DFT results

With r²SCAN, we obtain for Ti3In in Fm-3m a maximum local magnetic moment of 1.44 μB, a net magnetization of 0.40 T, a magnitude of the spin polarisation P at the Fermi energy of 29 % and an energy change from FM to the most stable non-FM ordering of 80 meV per magnetic atom.
Calculations on CdFeO$_{3}$ in No. 62 with r²SCAN yield a maximum local magnetic moment of 3.19 μB, a net magnetization of 0.00 T, a magnitude of the spin polarisation P at the Fermi energy of 0.0 % and an energy change from FM to the most stable non-FM ordering of -2 meV per magnetic atom.
Calculations on GdMg$_{3}$Tl$_{4}$ in No. 123 with r²SCAN yield a maximum local magnetic moment of 7.37 μB, a net magnetization of 0.00 T, a magnitude of the spin polarisation P at the Fermi energy of 0.0 % and an energy change from FM to the most stable non-FM ordering of -1 meV per magnetic atom.
With r2SCAN+U, we obtain for Tl$_{2}$FeO$_{5}$ in No. 15 a maximum local magnetic moment of 3.31 μB, a net magnetization of 0.00 T and an energy change from FM to the most stable non-FM ordering of -9 meV per magnetic atom.
Calculations on WI$_{3}$ in No. 193 with r2SCAN+U+rVV10 yield a maximum local magnetic moment of 2.21 μB, a net magnetization of 0.00 T and an energy change from FM to the most stable non-FM ordering of -156 meV per magnetic atom.
With r2SCAN+rVV10, we obtain for Na$_{2}$Mn$_{3}$C$_{9}$Cl$_{8}$ in No. 164 (remark: the magnetic order is undecided) a maximum local magnetic moment of 4.42 μB, a net magnetization of 0.15 T and an energy change from FM to the most stable non-FM ordering of -2 meV per magnetic atom.
Calculations on Zr2FeH5 in Cmcm with r²SCAN yield a maximum local magnetic moment of 1.48 μB, a net magnetization of 0.00 T, a magnitude of the spin polarisation P at the Fermi energy of 0.0 % and an energy change from FM to the most stable non-FM ordering of -68 meV per magnetic atom.
Calculations on MnFe$_{2}$Se$_{4}$ in No. 121 with r²SCAN yield a maximum local magnetic moment of 4.22 μB.
With r²SCAN, we obtain for Ce5Fe2B6 in R-3m a maximum local magnetic moment of 1.55 μB, a net magnetization of 0.05 T and a magnitude of the spin polarisation P at the Fermi energy of 3 %.
Calculations on CrWI$_{6}$ in No. 146 with r2SCAN+rVV10 yield a maximum local magnetic moment of 3.22 μB, a net magnetization of 0.25 T and an energy change from FM to the most stable non-FM ordering of 5 meV per magnetic atom.
With r2SCAN+rVV10, we obtain for V2O3(OH)2 in C2/m a maximum local magnetic moment of 0.78 μB, a net magnetization of 0.28 T and an energy change from FM to the most stable non-FM ordering of 2 meV per magnetic atom.
Calculations on CoAlSi in I4/mmm with r²SCAN (remark: the magnetic order is undecided) yield a maximum local magnetic moment of 0.62 μB, a net magnetization of 0.00 T, a magnitude of the spin polarisation P at the Fermi energy of 0.0 % and an energy change from FM to the most stable non-FM ordering of -2 meV per magnetic atom.
Calculations on AlV$_{2}$O$_{5}$ in No. 43 with r2SCAN+U yield a maximum local magnetic moment of 1.14 μB, a net magnetization of 0.00 T and an energy change from FM to the most stable non-FM ordering of -1 meV per magnetic atom.
Calculations on LuFe$_{3}$Co$_{2}$ in No. 191 with PBE yield a maximum local magnetic moment of 2.48 μB, a net magnetization of 1.38 T, a magnitude of the spin polarisation P at the Fermi energy of 64 % and an energy change from FM to the most stable non-FM ordering of 70 meV per magnetic atom.
Calculations on Cr(SO4)F in I-4 with r2SCAN+U yield a maximum local magnetic moment of 2.42 μB, a net magnetization of 0.00 T and an energy change from FM to the most stable non-FM ordering of -15 meV per magnetic atom.
Calculations on Y$_{6}$CoInSi in No. 71 with r²SCAN yield a maximum local magnetic moment of 0.92 μB, a net magnetization of 0.00 T, a magnitude of the spin polarisation P at the Fermi energy of 0.0 % and an energy change from FM to the most stable non-FM ordering of -8 meV per magnetic atom.